DFT results

Formula; Space group; Case; Theory; net spin magnetisation per cell [μB]; Maximum site-projected spin moment [μB]
ZrV2O7; Pa-3, #205; point defect Y_Zr, 1/4 substitution; r2SCAN+D3(BJ)-ATM; 1; 0.056